DFT results

Crystal  System  Functional  Remark  Segregation energy ΔE_seg from a bulk Ag substitutional site (negative if bound) [eV]
Ni at the Σ5 (210)[001] symmetric tilt grain boundary in fcc Ag  substituting on the most compressed Ag site, one solute atom per 0.75 nm²  DFT-r2SCAN  this method missed its lab check  -0.29